Calculated properties

W adatom (single) on W(110), top layer W_3Cr in composition / DFT-PBEsol (remark: the added element's arrangement is assumed) / distance to the closest Cr atom at the energetically most favorable site 2.25 angstrom / Δz from the clean surface's topmost atom, at the most stable binding site 1.67 angstrom / Bader charge in the ground-state adsorption site -0.20 e / unsigned Hirshfeld spin moment of the adatom in its ground-state adsorption site 0.00 Bohr magnetons